DFT results

According to r²SCAN, the asymmetric 53° grain boundary (12 -10 -2 3)/(-4 -6 10 13) in hcp Ru with interstitial C (MLIP stability rank 117/123 (rank 1 most stable), solute coverage 0.77 atoms/nm²) has a shortest C–Ru interatomic distance of 1.85 Å, a Bader partial charge on the C solute of -0.76 e and a V$_{Voronoi}$(C solute) of 9.3 Å³.

According to r²SCAN, the Σ3 (111) symmetric tilt grain boundary about the [1$\bar{1}$0] axis in CsCl-type RuAl, with an interstitial C (GB solute coverage = 1.62 atoms nm⁻²) (remark: the solute's site lies off the boundary plane) has a shortest C–Ru interatomic distance of 1.95 Å, a shortest C–Al interatomic distance of 2.00 Å, a Bader partial charge on the C solute of -1.48 e and an expansion normal to the boundary relative to the clean boundary of 0.08 Å.